Calculated properties

| formula | space group | case | method | remark | result |
|---|---|---|---|---|---|
| Si3N4 on the polar faces of Al0.25Ga0.75N | - | N atom (bonded to 1 N at 1.53 Å and 2 Si at 1.81 to 1.86 Å; 0.0 Å from the defect's centre; 3.4 Å into the amorphous Si3N4 from the interface at the N face (000-1) of Al0.25Ga0.75N) at an N dangling bond (backed by two Si) (charge +1; 3.4 Å into the amorphous Si3N4 from the interface at the N face (000-1) of Al0.25Ga0.75N) in a stack | r2SCAN ΔSCF on HSE06 geometries | atoms' shifts narrowly missed their lab check; one small model of the interface; the defect has rebonded away from its first site | EB(N 1s, with defect) − EB(N 1s, same atom without defect) 1.51 eV |
| wurtzite GaN | P63mc | interstitial Ir, charge +3, atom: N with 4 Ga at 2.00 to 2.07 Å and 1 Ir at 2.22 Å, 2.2 Å from the defect | HSE06 ΔSCF on r2SCAN geometries | such values missed their lab check | change in nitrogen 1s binding energy from its perfect-crystal value 1.89 eV |
| hydroxylated monoclinic HfO2(-111), with 2.3 terminal OH and 2.3 bridging OH per nm² | - | N atom (in C10H24N3W; bonded to 2 C and W, and to Hf of the surface) of the adsorbed product of the step O-H* + W(NtBu)2(NMe2)2 → O-W(NtBu)2(NMe2)* + HNMe2, coverage 0.76 per nm² | HSE06 ΔSCF on r2SCAN+rVV10 geometries | not checked against measurements; the product may have lower forms | N 1s chemical shift referenced to N bonded to 2 C and W in gaseous bis(tert-butylimido)bis(dimethylamido)tungsten 0.14 eV |
| Al0.25Ga0.75N/GaN(0001) with the Al0.25Ga0.75N coherently strained to the substrate | - | N atom (bonded to 4 Ga at 1.91 to 1.99 Å; 2.3 Å from the defect's centre; 1.6 Å into the GaN from the interface at the Ga face (0001) of GaN) at interstitial H (charge -1; 2.9 Å into the GaN from the interface at the Ga face (0001) of GaN) in a stack | PBEsol ΔSCF on HSE06 geometries | atoms' shifts narrowly missed their lab check; one small model of the interface; the alloy is an ordered stand-in | N 1s binding energy minus its average over interior sites of the GaN without the defect -0.49 eV; nitrogen 1s chemical shift excluding final-state screening, referred to the average photoemission line inside the GaN without the defect -0.44 eV; N 1s core-level shift due to final-state screening, measured from the interior average of the GaN with the defect absent -0.05 eV |